Simulation summary

Calculations on As2Sb2Te3 [C2/m] with rVV10 yield an average volume per atom of 30.4 Å³/atom. With HSE, we obtain for a neutral tin antisite on the palladium site in LaPdAuSn2 intermetallic [P4/nmm, No. 129] (vs. pure elements, 30 atoms/cell) (remark: doubtful: it includes the strain energy of another functional's geometry) a formation enthalpy of 2.08 eV. With HSE, we obtain for C2CsO2Rb [Cmcm, No. 63] a theoretical density of 3.690 g/cm^3, a ⟨dNN⟩ of 1.806 angstrom, a cell length a of 6.093 angstrom, a cell parameter along the b axis of 13.34 angstrom, a c of 6.075 angstrom and a mean interatomic distance between cesium and its 9 nearest neighbouring atoms of 3.146 angstrom. Calculations on tellurium incorporated on the sulfur sublattice (site 4 of 4) in indium gallium sulfide (In3GaS4) [Pm, No. 6] (1-in-16 replacement) with HSE yield a calculated widest gap in the density of states around EF of 2.491 eV and a calculated energy gap between occupied and unoccupied states of 2.491 eV.